Calculated properties

1. amorphous In-Ga-Zn oxide (In:Ga:Zn = 1:1:2), O atom (bonded to 4 Zn; 3.32 Å from the defect) at an O vacancy (charge 0; the missing O was bonded to 1 Ga and 3 Zn; nearest metals Ga at 1.4 Å, Zn at 1.7 Å, Zn at 2.0 Å, Zn at 2.2 Å and In at 2.9 Å): LAK on r2SCAN geometries (remark: such values missed their lab check; a learned potential made the glass) C_Q(¹⁷O) -1.94 MHz
2. amorphous In-Ga-Zn oxide (In:Ga:Zn = 3:1:2), O atom (bonded to 2 In and 1 Ga; 3.82 Å from the defect) at interstitial H (charge -1; as a hydroxyl; nearest metals Zn at 2.3 Å, Zn at 2.5 Å, In at 2.6 Å, In at 2.6 Å and In at 2.9 Å): r²SCAN (remark: such values missed their lab check; a learned potential made the glass; it may ionize in a larger cell; metals trap two of the electrons, and in HSE06 such forms are almost never as stable as charge +1; the sign means little, as η is near 1) C_Q(¹⁷O) 5.21 MHz, asymmetry parameter of the nuclear quadrupole interaction 0.93